DFT results

LaAg4Cd8 (I4/mcm)
functional: DFT (PBEsol)
bulk modulus: 76 GPa

monoclinic CaV₂O₄ (P2₁), double counting: following, kelvin: 600
functional: PBEsol+DMFT at 600 K, paramagnetic
paramagnet's gap by DMFT: 0.0 eV
paramagnet's largest lasting local moment along one axis by DMFT: 1.90 μB
largest instantaneous local moment along one axis by DMFT: 2.14 μB
lab value: CaV2O4 (Pnma): optical gap = 0.07 eV (onset of optical conductivity, optical conductivity from reflectivity)

monoclinic CuAuSiTe₃ (Cm)
functional: HSE06 hybrid DFT
calculated band gap: 0.82 eV

orthorhombic Li₂Si₂O₅ (Imm2)
functional: r2SCAN meta-GGA
density: 2.60 g/cm³
energy above competing phases: 98 meV/atom
cohesive energy: 5.70 eV/atom
lab value: Li2Si2O5 (Cc): density = 2.454 g/cm³

CuCdScO3 (R3m)
functional: HSE06 hybrid DFT
calculated band gap: 2.27 eV

DyYbMg4Cd2 (P-4m2)
functional: DFT (PBEsol)
mean linear thermal expansion at 300 K in the full quasi-harmonic approximation by PBEsol: 22.4 10⁻⁶/K
share of the positive part of the expansion at 300 K that modes with a negative Grüneisen parameter cancel, by PBEsol: 0.00 %

rhombohedral YMg(CN₂)N (R3m)
functional: r2SCAN meta-GGA
volume: 12.7 Å³/atom

monoclinic Tl₂Ni₂O₇ (C2)
functional: r2SCAN's bands fitted to HSE06's (with spin-orbit coupling)
band gap of the bands used, in HSE06 with spin-orbit coupling: 2.39 eV

CoO2 (Pbcn)
functional: r2SCAN meta-GGA
formation energy: -1.10 eV/atom

orthorhombic CaMg₄SnBi₂ (Amm2)
functional: strained cells' stresses (r2SCAN)
longitudinal modulus, as AMSET was given it: 63 GPa

tetragonal TiPt₇BeSi (I4mm)
functional: r2SCAN meta-GGA
volume: 14.7 Å³/atom

CuHg2AlS4 (I-4)
functional: HSE06 with spin-orbit coupling where it matters, over all directions
mean electron effective mass: 0.17 m_e